First-principles data

compound & space group & system & functional & result \\
\hline
Ba2SrRu3O9 & R-3m & at 3 GPa & OFR2 & electronic DOS in a window of about ±0.4 eV centered on the Fermi energy 0.599 states/eV per atom \\
intermetallic Fe$_{6}$CoNi$_{5}$ & #10 & - & PBEsol & net spin moment 1.65 Bohr magnetons per atom \\
BaCaFeO$_{6}$Sr & #129 & - & PBEsol & electronic DOS in a window of about ±0.4 eV centered on the Fermi energy 0.462 states/eV per atom; spin polarization ratio near the Fermi energy -44.82 %; frequency of the highest optical mode at Γ in the computed cell 729.0 cm-1; largest atomic spin magnetic moment 2.205 Bohr magnetons; energy relative to the ordered F$\bar{4}$3m structure -4.826 meV per atom \\
intermetallic AlTi & #12 & - & PBEsol & volume 17.6 Å^3/atom \\
Co2PtFe4 & I4mm & - & SevenNet-l3i5 (machine-learned potential) & bulk modulus B 269 GPa \\
PtPd$_{3}$Ge$_{4}$ (platinum palladium germanide) & #6 & - & r2SCAN & electronic DOS in a window of about ±0.2 eV centered on the Fermi energy 0.260 states/eV per atom \\
intermetallic Zr$_{8}$Zn$_{4}$InGa$_{3}$ & #71 & -4.5% biaxial strain in the (010) plane, other dimensions held & r2SCAN & electronic DOS in a window of about ±0.4 eV centered on the Fermi energy 0.615 states/eV per atom; elastic strain energy 62.47 meV per atom; mean biaxial stress (tension positive) -12.82 GPa \\
Na2BaPb2Te4 & C2/m & - & PBEsol & mean Na-site bond distance (CN = 14) 3.916 Å \\